Formula  System  Method  Remark  O 1s XPS binding energy shift (initial-state approximation) referenced to the mean of all O sites in the defect-free film [eV]  Defect-induced initial-state shift in the O 1s binding energy of the same atom [eV]
reduced-density amorphous InGaZnO4 (ρ = 4.75 g cm⁻³)  O atom (of a hydroxyl; neighbours Ga at 1.83 Å (which has 4 O), Zn at 2.01 Å (4 O); H at 0.975 Å; 0.97 Å from the defect) at interstitial H (charge -1; as a hydroxyl; nearest metals Ga at 2.3 Å, Zn at 2.4 Å, In at 2.6 Å, Zn at 2.9 Å and In at 3.0 Å)  DFT-r2SCAN  not checked against measurements; a learned potential made the glass; metals trap two of the electrons, and in HSE06 such forms are almost never as stable as charge +1; without the cell's charged background, about 0.2 eV higher per unit of positive charge; with the core hole its sign may differ  0.60  0.70